Computed values

r²SCAN gives intermetallic TiFePt₆ (P4/mmm) a formation energy per atom of -0.63 eV/atom. r²SCAN gives Cu₆GeSe₈W (P6₃mc) a formation energy per atom of -0.35 eV/atom. r²SCAN gives YAgSnS₃ (yttrium silver tin sulfide) (Pnma) a formation energy per atom of -1.15 eV/atom. r2SCAN+rVV10 gives ZnScInSe₃ (zinc scandium indium selenide) (P2₁/m) a formation energy per atom of -1.12 eV/atom. r²SCAN predicts that intermetallic MnCoIr₆ (P4/mmm) has a formation energy per atom of -0.10 eV/atom. r²SCAN gives intermetallic Zn₅In (C2/m) a formation energy per atom of 0.08 eV/atom. r²SCAN gives intermetallic ZrPd₂Au₂ (C2/m) a formation energy per atom of -0.62 eV/atom. r²SCAN gives K5SbO4F2 (Amm2) a formation energy per atom of -2.11 eV/atom. r²SCAN gives F₅Fr₂NbO (I4mm) a formation energy per atom of -3.22 eV/atom. r²SCAN gives intermetallic Y₃Cu₄Zn₄ (Immm) a formation energy per atom of -0.30 eV/atom. r²SCAN gives Cu2F3 (C2/c) a formation energy per atom of -1.54 eV/atom. r²SCAN gives MnFe₆P₄ (manganese iron phosphide) (P6̄m2) a formation energy per atom of -0.35 eV/atom. r²SCAN gives K2LiAsO4 (C2/m) a formation energy per atom of -1.96 eV/atom. r2SCAN+rVV10 predicts that BaSr₂I₆ (barium strontium iodide) (C2/m) has a formation energy per atom of -1.95 eV/atom. r2SCAN+rVV10 predicts that K2MnS3 (Cmcm) has a formation energy per atom of -1.12 eV/atom. r²SCAN gives W2Co3Ni3 (R32) a formation energy per atom of 0.12 eV/atom. r2SCAN+U gives Cs₃Ag₂PuCl₉ (cesium silver plutonium chloride) (P3̄m1) a formation energy per atom of -1.82 eV/atom. r2SCAN+rVV10 gives C₁₀H₁₁N₃O₂ (P1̄) a formation energy per atom of -0.03 eV/atom. r²SCAN gives intermetallic LaYMg (C2/m) a formation energy per atom of -0.03 eV/atom. r²SCAN predicts that hP12-B₂W has a formation energy per atom of -0.33 eV/atom. r2SCAN+rVV10 gives K₂ErPuTe₄ (potassium erbium plutonium telluride) (P2/m) a formation energy per atom of -1.55 eV/atom. r²SCAN gives intermetallic FeRh₃Zn₂ (P4/mmm) a formation energy per atom of -0.41 eV/atom. r²SCAN predicts that SrPdO₃ (strontium palladium oxide) (C222₁) has a formation energy per atom of -1.62 eV/atom. r2SCAN+rVV10 gives S₄TeZr (Pmn2₁) a formation energy per atom of -0.85 eV/atom.